An O atom (bonded to 3 In; 3.20 Å from the defect) at an O vacancy (charge 0; the missing O was bonded to 1 In and 2 Ga; nearest metals Ga at 1.5 Å, Ga at 1.7 Å, In at 2.4 Å, In at 3.2 Å and Ga at 3.6 Å) in amorphous phase of InGaZnO4 (3 K/ps quench) was studied in LAK on r2SCAN geometries (remark: such values missed their lab check; a learned potential made the glass), where its electric quadrupole coupling constant C_Q of the O-17 nucleus equals 4.16 MHz.